Calculated properties

1. Ag3TaTe4 (P-43m), (100) surface, against: TiO2: r2SCAN+rVV10 ionisation potential from a semi-local functional 4.47 eV, electron affinity (semilocal DFT) 3.05 eV
2. SrSeO3 (strontium selenite) (P21/m), (001) surface plane: r2SCAN+rVV10 (remark: about 0.5 eV more on a face of like energy) ionisation potential from a semi-local functional 5.83 eV, electron affinity (semilocal DFT) 1.66 eV
3. Hg2InGa2AlS8 (C2), (10-1) surface plane: r2SCAN+rVV10 ionisation potential from a semi-local functional 7.06 eV, electron affinity (semilocal DFT) 4.94 eV
4. Na3Ni2TaO6 (C2/m), (131) surface plane, against: Si: r2SCAN+U+rVV10 ionisation potential from a semi-local functional 5.04 eV, electron affinity (semilocal DFT) 1.36 eV
5. SrCa2ONF (Pnma), (001) surface plane: r2SCAN ionisation potential from a semi-local functional 2.85 eV, electron affinity (semilocal DFT) 0.32 eV
6. Ge(SeO4)2 (P-3), (0001) surface plane: r2SCAN+rVV10 ionisation potential from a semi-local functional 9.52 eV, electron affinity (semilocal DFT) 6.62 eV
7. TlGaO2(OH)2 (Pnma), (100) surface: r2SCAN+rVV10 ionisation potential from a semi-local functional 7.50 eV, electron affinity (semilocal DFT) 5.97 eV
8. InNHCl (Pmn21), (010) surface: r2SCAN+rVV10 ionisation potential from a semi-local functional 6.93 eV, electron affinity (semilocal DFT) 4.59 eV